Calculated properties

Sc2Pd4ZnIn (space group R-3m), (10-10) surface, 3.9 Å film by PET-OMAD-S (machine-learned potential) -> specific surface energy 1.46 J/m2
monoclinic Y6SbTe3S2 (space group C2/m), (010) surface plane, 18.5 Å slab by r2SCAN -> specific surface energy 0.97 J/m2